We ran r2SCAN+rVV10 on LiBaYO3 [Cmcm] and found that its crystallographic density Dx is 5.38 g/cm³, its formation energy ΔEcp relative to the most competing phases is -11 meV per atom and its cohesive energy is 5.90 eV atom⁻¹.
When Y6In3O2 [I4/mmm] is calculated with r2SCAN+rVV10, the crystallographic density Dx is 5.65 g/cm³, the formation energy ΔEcp relative to the most competing phases is 87 meV per atom, the cohesive energy is 5.12 eV atom⁻¹ and the DOS at the Fermi level is 0.40 per eV per atom.
When Nd2NiSb4 [P-4m2] is calculated with r2SCAN+rVV10, the crystallographic density Dx is 7.59 g/cm³, the formation energy ΔEcp relative to the most competing phases is 3 meV per atom and the DOS at the Fermi level is 0.44 per eV per atom.
When Cd2AuAlSe4 [I-42m] is calculated with r2SCAN+rVV10, the crystallographic density Dx is 6.09 g/cm³, the formation energy ΔEcp relative to the most competing phases is 70 meV per atom and the cohesive energy is 3.26 eV atom⁻¹.